Simulation summary

crystal & case & functional & remark & result \\
\hline
atomic O adsorbed on Al/Co-terminated CoAl(110) precovered with 13.2 O per nm² & 0.91 nm² cell & optB88-vdW//rev-vdW-DF2 & the same calculation in rev-vdW-DF2 missed its lab check on clean surfaces; the surface itself rearranges; the layer rearranges into a higher form than its reference, and a lower one may exist; an adsorbed state may be short-lived; may include a further rebuilding of the surface & formation energy referenced to gas-phase H2O and H2 0.24 eV; weakening of adsorption relative to the clean surface (positive if weaker) 1.16 eV \\
Al(CH3O) on the Al-terminated (110) surface of D0₂₃ ZrAl3 & - & RPBE//rev-vdW-DF2 & the same calculation in rev-vdW-DF2 missed its lab check & energy of formation from Al(s), CH4(g), H2O(g) and H2(g) 0.48 eV \\